Simulation summary

* chalcopyrite AgInSe2 (space group I-42d): GGA-PBEsol (remark: doubtful) lattice thermal conductivity at 300 K, averaged over x, y and z 1.392 W m⁻¹ K⁻¹, c-axis component of the lattice thermal conductivity tensor at 300 K 1.316 W m⁻¹ K⁻¹ [experimental value: thermal conductivity 3 W/(m K) (chalcopyrite, 300 K)]